Calculated properties

formula; case; functional; remark; ⁷¹Ga quadrupole coupling constant (C_Q) [MHz]
a-InGaZnO4 (low density, 4.75 g/cc); "Ga atom (bonded to 4 O; 3.70 Å from the defect) at an O vacancy holding two H (charge 0; as two H on metals; the missing O was bonded to 1 In, 1 Ga and 1 Zn; nearest metals Ga at 2.0 Å, Zn at 2.2 Å, In at 2.2 Å, Ga at 3.0 Å and Zn at 3.7 Å)"; LAK on r²SCAN geometries; "such values missed their lab check; a learned potential made the glass"; -12.3